First-principles data

Calculations on LuTa7O19 [P-6c2, No. 188] with r2SCAN yield an electron–LO-phonon coupling constant α_e of 5.04 and a stabilisation energy of the electron polaron of 429 meV.

Calculations on Ba3MoN4 [Pbca, No. 61] with r2SCAN yield an electron–LO-phonon coupling constant α_e of 2.70, a stabilisation energy of the electron polaron of 108 meV and a polaron effective mass m*_p (electron) of 1.9 mₑ.